DFT results

LDA run on cubic TiAg [Pm-3m], same cell size and shape as LuAg finished: D(E) averaged from about 0.2 eV below to about 0.2 eV above EF = 1.424 states/eV per atom, mean carrier speed at the Fermi energy = 2.260 10⁵ m/s, spin polarisation of the electronic states near the Fermi level = 26.18 %, maximum spin magnetic moment on a single atom = 0.902 μB
PBE run on monoclinic NbW2Mo3 [C2/m] finished: D(E) averaged from about 0.2 eV below to about 0.2 eV above EF = 0.478 states/eV per atom
PBEsol run on AgAuMn2As2 [P-4m2], on the lattice of AgCuMn2As2 finished: D(E) averaged from about 0.2 eV below to about 0.2 eV above EF = 0.518 states/eV per atom, spin polarisation of the electronic states near the Fermi level = -25.03 %, maximum spin magnetic moment on a single atom = 3.172 μB
r2SCAN run on hexagonal Ni3Sb [P63/mmc], (0001) plane strained biaxially by +1.5% finished: D(E) averaged from about 0.2 eV below to about 0.2 eV above EF = 0.797 states/eV per atom, total energy per atom referenced to zero strain = 4.635 meV per atom, average in-plane stress (tensile positive) = 3.765 GPa
PBE run on MoN [P63/mmc], on the lattice of NbN finished: D(E) averaged from about 0.2 eV below to about 0.2 eV above EF = 0.912 states/eV per atom, mean carrier speed at the Fermi energy = 3.338 10⁵ m/s
PW91 run on hexagonal Ti [P6/mmm], at 6 GPa finished: D(E) averaged from about 0.2 eV below to about 0.2 eV above EF = 0.967 states/eV per atom
WC run on rhombohedral TaWC2 [R-3m] finished: D(E) averaged from about 0.2 eV below to about 0.2 eV above EF = 0.380 states/eV per atom, mean carrier speed at the Fermi energy = 7.425 10⁵ m/s
r2SCAN run on monoclinic NbW2CN2 [Cm], (001) plane strained biaxially by -0.75% finished: D(E) averaged from about 0.2 eV below to about 0.2 eV above EF = 0.287 states/eV per atom